Calculated properties

Within r2SCAN with spin–orbit coupling, holes in IrP3O9 [P-1] (remark: The holes are so heavy that they may hop rather than move in bands, which the calculation assumes) is found to have a highest power factor over relaxation time (300 K) of 5.8 ×10¹⁰ W/(m K² s), a highest power factor over relaxation time (600 K) of 4.7 ×10¹⁰ W/(m K² s) and a highest power factor over relaxation time (900 K) of 3.7 ×10¹⁰ W/(m K² s). Within DFT (r2SCAN), the 197Au Mössbauer parameters of La8Ir3Au3N [R-3m] is found to have a quadrupole splitting (Au) of -0.87 mm/s, a field gradient Vzz (Au) of -7.27 ×10²¹ V/m² and a field gradient's asymmetry (Au) of 0.91. Fm-3m PbS(100) on P41212 TeO2(101) was studied in r2SCAN+rVV10 with HSE06 band edges (remark: this method missed its lab check), where its conduction offset (film less substrate) equals -1.02 eV. Within DFT (r2SCAN), La5YAg4 [P4/mmm] is found to have a field gradient Vzz (Y) of 4.72 ×10²¹ V/m². The 197Au Mössbauer parameters of AuSH [Aem2] was studied in r2SCAN+rVV10, where its quadrupole splitting (Au) equals -5.25 mm/s, its field gradient Vzz (Au) equals -49.1 ×10²¹ V/m² and its field gradient's asymmetry (Au) equals 0.21. A neutral yttrium vacancy in YMg4Cu [Cmmm] (at (0.3, 0, 0), Wyckoff 4g, in the Y-rich regime) was studied in DFT (r2SCAN) (remark: ends as Mg on Y's site, 4.1 Å from a vacancy of Mg), where its change of net moment equals 0.0 μB. Within DFT (r2SCAN), BaCoN [Pnma] is found to have a magnon bandwidth of 252 meV and a fastest magnon speed of 44 km/s. The 193Ir Mössbauer parameters of Ti3V3Ir2 [R32] was studied in DFT (r2SCAN), where its quadrupole splitting (Ir) equals -0.12 mm/s, its field gradient Vzz (Ir) equals -0.80 ×10²¹ V/m² and its field gradient's asymmetry (Ir) equals 0.00. The 193Ir Mössbauer parameters of MgIrPdGa [Pmmm] was studied in DFT (r2SCAN), where its quadrupole splitting (Ir) equals -0.73 mm/s, its field gradient Vzz (Ir) equals -4.73 ×10²¹ V/m² and its field gradient's asymmetry (Ir) equals 0.05. Antimony-site iron in LaPdSbO6 [P312] (chemical potentials set by the host's decomposition products) was studied in r2SCAN with HSE06 band edges, where its formation energy with Fermi level at valence band top (charge +1) equals -0.16 eV, its formation energy with Fermi level at valence band top (charge 0) equals 0.78 eV, its formation energy with Fermi level at valence band top (charge -1) equals 3.19 eV, its formation energy with Fermi level at valence band top (charge -2) equals 5.91 eV and its formation energy with Fermi level at valence band top (charge -3) equals 10.02 eV. Within r2SCAN with HSE06 band edges, Al on Zn's site in BaZn3V2O8(OH)2 [R-3m] (in the growth that favours it most) (remark: further charges may be stable; By its imaginary polar vibration the perfect crystal would distort at 0 K, and these numbers are for the undistorted form) is found to have a formation energy with Fermi level at valence band top (charge 0) of 1.02 eV. CBTS (BaCu2SnS4) [P3_121] was studied in DFT (r2SCAN), where its hole polaron mass equals 1.1 m_e. Within r2SCAN with spin–orbit coupling, holes in 51R-silicon carbide is found to have a Seebeck coefficient at 600 K (doping 1e+18 per cm³) of 691 μV/K, a Seebeck coefficient at 600 K (doping 1e+19 per cm³) of 493 μV/K and a Seebeck coefficient at 600 K (doping 1e+20 per cm³) of 297 μV/K. Within DFT (r2SCAN), MgZn2O3 [Cc] is found to have a rms displacement at 298 K (O, a) of 0.082 Å, a rms displacement at 298 K (O, b) of 0.081 Å and a rms displacement at 298 K (O, c) of 0.082 Å. Within r2SCAN+U+rVV10, TlFe2AuCl8 [P-1] is found to have an electron mass (at 14° from a) of 22 m_e and an electron mass (at 21° from [1−1−1]) of 34 m_e. Within r2SCAN+rVV10, C8H16HgN6S2 [C2/c] is found to have a field gradient Vzz (Hg) of -68.2 ×10²¹ V/m², a field gradient's asymmetry (Hg) of 0.24, a quadrupole coupling size (Hg) of 638 MHz and a highest NQR line (Hg) of 322 MHz. Within DFT (r2SCAN), Cu5Mn2O10 [P-1] is found to have a mean spins with what they induce (Mn) of 1.73 μB. Within DFT (r2SCAN), Rh2PtZn [I-4m2] is found to have a field gradient Vzz (Pt) of 4.41 ×10²¹ V/m² and a field gradient's asymmetry (Pt) of 0.00. Within r2SCAN with HSE06 band edges, Gd on Th's site in ThNF [R-3m] (remark: 4f levels left out) is found to have a transition level above valence band (0/-1) of 0.04 eV and a transition level below conduction band (0/-1) of 3.24 eV. EuCu4As2 [R-3m] was studied in r2SCAN+U, where its Curie temperature equals 38 K, its mean field temperature equals 49 K, its Curie Weiss temperature equals 49 K and its magnon bandwidth equals 4.6 meV. Within DFT (r2SCAN), Ce2H4Se [R-3m] is found to have a nearest neighbours (Ce–H) of 2.31 Å and a nearest neighbours (H–Se) of 3.05 Å. the cubic zinc sulfide (110)/tetragonal bismuth oxyselenide (103) heterojunction was studied in r2SCAN+rVV10 with HSE06 band edges, where its conduction offset (film less substrate) equals 1.99 eV. Within r2SCAN+rVV10, P-3m1 NiTe2(0001) on Fd-3m Si(111) is found to have an interface dipole of 0.49 eV. FeSn2F6 [P-1] was studied in r2SCAN+U+rVV10, where its rms displacement at 298 K (Fe, a) equals 0.159 Å, its rms displacement at 298 K (Fe, b) equals 0.093 Å, its rms displacement at 298 K (Fe, c) equals 0.095 Å, its rms displacement at 298 K (Sn, a) equals 0.127 Å, its rms displacement at 298 K (Sn, b) equals 0.121 Å and its rms displacement at 298 K (Sn, c) equals 0.121 Å. Oxygen-site iodine in SiO2 glass was studied in hybrid DFT (HSE06) (remark: this method missed its lab check; a learned potential made the glass; HSE06 spreads holes too much in silica), where its standard deviation over sites of the vertical level above valence band (charge +1 to 0) equals 0.12 eV and its standard deviation over sites of the vertical level above valence band (charge -1 to 0) equals 0.23 eV. SnBS3 [P2_1/c] was studied in r2SCAN with spin–orbit coupling, where its undoped conductivity over relaxation time (900 K) equals 9.3e-05 ×10¹⁸ per Ω m s. La8Bi5As [I-4] was studied in DFT (r2SCAN), where its Curie Weiss temperature equals 216 K. Ba3Fe2WO9 [P-3m1] was studied in r2SCAN with spin–orbit coupling, where its orbital moments (spins along c, Fe) equals 0.020 μB and its orbital moments (spins along a, Fe) equals 0.019 μB. Ca3Ir4Ge13 [Pm-3n] was studied in DFT (r2SCAN), where its quadrupole coupling size (Ir) equals 175 MHz and its highest NQR line (Ir) equals 87.4 MHz. La2CdIrO6 [P2_1/c] was studied in DFT (r2SCAN), where its field gradient Vzz (Ir) equals -30.3 ×10²¹ V/m², its field gradient's asymmetry (Ir) equals 0.13, its quadrupole coupling size (Ir) equals 597 MHz and its highest NQR line (Ir) equals 299 MHz. TaCoIrPt [Pmmm] was studied in r2SCAN with spin–orbit coupling, where its orbital moments (spins along c, Ta) equals 0.009 μB and its orbital moments (spins along c, Co) equals 0.042 μB. HgMnF2 [R-3m] was studied in r2SCAN+U+rVV10, where its field gradient Vzz (Hg) equals 16.2 ×10²¹ V/m², its field gradient's asymmetry (Hg) equals 0.00, its quadrupole coupling size (Hg) equals 152 MHz and its highest NQR line (Hg) equals 75.9 MHz.